Crystal  Space group  System  Theory  Remark  Result
gaseous Ru(NMe2)3  -  name: tris(dimethylamido)ruthenium  ωB97M-V without VV10//ωB97X-D3(BJ)  -  net dipole moment 0.00 D
amorphous Ta2O5 with 4.7 OH per nm²  -  reaction O-H* + HfCl4 → O-HfCl3* + HCl at a full inhibitor layer of butanethiol (bound by BuSH + OH* → C4H9S* + H2O; 3.1 per nm²), less one molecule per cell,, 1.27 nm² cell  HSE06-D3(BJ)//r²SCAN+rVV10  not checked against measurements; one patch of a glass that a learned potential made; the separated products may be too high; the slab has a lower form  overall energy change of reaction from isolated reactants to isolated products -0.94 eV
SiO$_{2}$/4H-SiC(11$\bar{2}$0) interface  -  Si atom (bonded to 3 O at 1.63 to 1.64 Å and 1 Si at 2.46 Å; 1.4 Å from the defect's centre; 3.8 Å into the amorphous SiO2 from the interface) at an O vacancy (charge 0; 4.0 Å into the amorphous SiO2 from the interface) in a stack  r²SCAN ΔSCF on HSE06 geometries  atoms' shifts narrowly missed their lab check; one small model of the interface; the frozen core made Si's shifts 12% too large in test molecules; includes this model's interface dipole  Si 2p binding energy shift with respect to the average in the interior of defect-free 4H-SiC 1.96 eV
elemental silicon-I  -  complex formed by the H interstitial and the Fe interstitial, charge +1, spin 1, about Cs symmetry, nucleus: Si with 4 Si at 2.34 to 2.36 Å and 1 H at 2.41 Å, 4.63 Å from the atom with the most spin  hybrid DFT (HSE06)  the isotropic part lacks core polarization  ²⁹Si Fermi contact term 15.5 MHz; silicon-29 dipolar hyperfine coupling constant (A∥ − A$_{iso}$)/2 0.58 MHz
Hf2CuGe4  Cmcm  r2SCAN structure, axes c < a < b  PBEsol + Boltzmann transport with a constant mean free path  not checked against measurements  transverse orbital magnetoresistance Δρ/ρ at Bλ = 100 T nm (averaged over three axes) 4.2 %; transverse orbital magnetoresistance Δρ/ρ at Bλ = 1000 T nm (averaged over three axes) 90 %; longitudinal orbital MR (three-axis average, field × mean free path = 100 T nm) 2.1 %; longitudinal orbital MR (three-axis average, field × mean free path = 1000 T nm) 26 %
amorphous In-Zn oxide (In:Zn = 1:1)  -  Zn atom (bonded to 5 O; to 4 O without the defect; 2.73 Å from the defect) at interstitial H (charge -1; as a hydroxyl; nearest metals Zn at 2.4 Å, Zn at 2.6 Å, Zn at 2.7 Å, Zn at 2.7 Å and Zn at 2.9 Å)  DFT (r2SCAN)  not checked against measurements; a learned potential made the glass; it may ionize in a larger cell; metals trap two of the electrons, and in HSE06 such forms are almost never as stable as charge +1; includes a lasting rearrangement of the glass; without the cell's charged background, about 0.2 eV higher per unit of positive charge; with the core hole its sign may differ  initial-state Zn 1s core-level shift (CLS) from the mean Zn binding energy in the defect-free film 0.04 eV; initial-state zinc 1s core-electron binding energy minus that of the same atom without the defect -0.14 eV
V_O in an W(110)/a-SiO$_{2}$/W(110) stack with 1.8 extra O atoms per nm²  -  site in the amorphous SiO$_{2}$ film with 2 Si bonds, 5.7 Å from the electrode's outermost plane at interface 1, 8.8×10¹³ cm⁻²  LAK  one site in one model; not checked against measurements  formation energy with E$_{F}$ at the electrode Fermi level, relative to O$_{2}$ molecules 5.26 eV; ΔE(O at this site → O interstitial inside the metal electrode), negative if downhill 5.97 eV; ΔE$_{seg}$ of O from this site to the nearer interface (negative = favourable) 1.14 eV
cyclo[C(CH$_{2}$CH$_{3}$)CH$_{2}$CH$_{2}$CH$_{2}$CH$_{2}$]* on Ni-terminated δ-Ni$_{2}$Si(100) (b < a < c setting)  -  -  RPBE//rev-vdW-DF2  the same calculation in rev-vdW-DF2 missed its lab check  formation energy w.r.t. CH$_{4}$(g) + H$_{2}$(g) 6.84 eV
wurtzite GaN with 8.33% Be and 8.33% Zr on the cation sublattice  -  unstressed single-domain crystal, disorder represented by a single Ga$_{40}$Be$_{4}$Zr$_{4}$N$_{48}$ quasirandom cell  hybrid DFT (HSE06)  not checked against measurements  elastic stiffness coefficient c11 (Voigt notation) 335 GPa; elastic stiffness coefficient c12 (Voigt notation) 131 GPa; elastic stiffness coefficient c13 (Voigt notation) 107 GPa; elastic stiffness coefficient c33 (Voigt notation) 343 GPa; elastic stiffness coefficient c44 (Voigt notation) 90 GPa
IGZO  R3m  Au substitutional on In, ordered approximant, 1e20 defects/cc, each with charge +2, excl. free-carrier scattering, directional avg.  r²SCAN + T-matrix and Boltzmann transport  this method missed its lab check on dopants that give free carriers; the defect's scattering is probably a little low; the change in the bonds probably reaches beyond the atoms calculated; the real, disordered material conducts heat much less well  200 K lattice thermal conductivity 33.9 W/mK; 400 K lattice thermal conductivity 15.2 W/mK; 600 K lattice thermal conductivity 9.96 W/mK
strontium-doped ZrO$_{2}$ in the polar Pca2_1 phase, Sr on 3.12% of cation sites with compensating V_O on 1.56% of O sites  -  ε = +1% (biaxial), (001) film, Zr$_{31}$SrO$_{63}$ SQS supercell, uniform P reversal along the tetragonal-mediated path  r²SCAN+rVV10  this method missed its lab check; the tetragonal structure is distorted; real films switch at far lower fields  theoretical intrinsic coercivity from the steepest slope of the polarization-reversal path, forward 9.3 MV/cm; intrinsic coercive field from max. dE/dP along the path, backward switching 4.7 MV/cm
β-Si$_{3}$N$_{4}$(0001) with NH$_{2}$ at 6.0 × 10¹⁴ cm⁻² and NH at 6.0 × 10¹⁴ cm⁻²  -  reaction N-H* + SiH2I2 → N-SiHI2* + H2 (first ligand exchange), A$_{cell}$ = 1.50 nm²  transition-state theory on rev-vdW-DF2//r²SCAN+rVV10  r2SCAN+rVV10 missed its lab check on barriers  base-10 logarithm of the forward reaction rate (s⁻¹ per vacant site) for the gaseous reactant at 1 Torr and 100 °C -10.0; base-10 logarithm of the forward reaction rate (s⁻¹ per vacant site) for the gaseous reactant at 1 Torr and 200 °C -7.9; base-10 logarithm of the forward reaction rate (s⁻¹ per vacant site) for the gaseous reactant at 1 Torr and 300 °C -6.5; base-10 logarithm of the forward reaction rate (s⁻¹ per vacant site) for the gaseous reactant at 1 Torr and 400 °C -5.6; lg(k/s⁻¹) for passage over the barrier from the adsorbed state at 100 °C -3.7; lg(k/s⁻¹) for passage over the barrier from the adsorbed state at 200 °C -0.2